Calculated properties

r2SCAN+rVV10 run on PhNH2 on bare Cu(100), undissociated, 0.99 molecules/nm² finished: shortest adsorbate–surface C–Cu distance = 2.18 angstrom, shortest adsorbate–surface N–Cu distance = 2.23 angstrom, largest adsorption-induced change in C-C bond length = 0.039 angstrom, largest C-N bond length change, adsorbed minus free molecule = 0.018 angstrom